We ran DFT-r2SCAN on TiSnS4 (Imma) (1 + 1 superlattice) (remark: doubtful) and found that its directionally averaged hole effective mass (harmonic mean) is 0.311 m0.
We ran DFT-HSE06 on rocksalt HfN (#225) (remark: doubtful: it includes the strain energy of another functional's geometry) and found that its ΔHf is -1.76 eV per atom. When HfN (Fm-3m) is measured, the formation enthalpy is -88.2 kcal/mol (B1, 298 K).
We ran PET-OMAD-S (machine-learned potential) on HfZrTi2Ge2 (P21/m) (2 + 2 superlattice) and found that its volume per atom is 17.5 Å^3/atom.
We ran DFT-PBEsol on Co2PtNi3 (#38) and found that its magnetization M is 0.97 μ_B/atom.
When PdPtB (Pmn21) (1 + 1 superlattice) is calculated with MS2 (remark: doubtful: it includes the strain energy of another functional's geometry), the ΔHf is -0.18 eV per atom.
When ScInN2 (P-421m) (2 + 2 superlattice) is calculated with GW (G0W0 from HSE06), the absorption edge at α = 10 μm⁻¹ is 3.728 eV, the power reflection coefficient at 589 nm is 17.22 %, the refractive index at 589 nm is 2.418, the optical extinction coefficient at a wavelength of 589 nm is 0.000, the refractive index at 193 nm is 2.783 and the optical extinction coefficient at a wavelength of 193 nm is 1.655.
We ran HSE06+D3(BJ) on NbSeSH (R3m) (2 + 2 superlattice) and found that its ΔHf is -0.98 eV per atom.
We ran PBEsol+DMFT on NbFe2Pt (#123) and found that its largest lasting magnetic moment of any d shell in the paramagnetic regime is 0.834 μB, its max. d-shell μ_inst is 1.958 μB and its QP mass enhancement is 2.025.
We ran HSE06+BSE on SrCaTi2O6 (#123) (1/1 SL) and found that its median energy of optical transitions is 6.004 eV.
When SrAg2Al (#63) is calculated with WC (remark: doubtful: it includes the strain energy of another functional's geometry), the ΔHf is -0.25 eV per atom.
We ran PET-OMat-S (machine-learned potential) on Ca2Pd2Al2SiGe (#6) (1/1 SL) and found that its volume per atom is 20.9 Å^3/atom.
When CsRbCu2SSe (#8) (2/2 SL) is calculated with DFT-HSE06, the density is 3.672 g/cm3, the average nearest-neighbor distance is 2.625 Å, the cell parameter a is 15.09 Å, the cell length b is 5.287 Å, the cell length c is 10.35 Å and the conventional unit cell angle β is 90.08 °.
We ran DFT-r2SCAN on SrGeN (#129) and found that its bulk modulus B is 70 GPa.
When VIr2 (C2/m) is calculated with r²SCAN+D3(BJ), the volume per atom is 13.7 Å^3/atom.
We ran DFT-PBEsol on HfFeZn4 (#216) and found that its bulk modulus B is 147 GPa.
When NiIr2Si2 (#164) is calculated with PBEsol+DMFT, the calculated bandgap is 0.00 eV.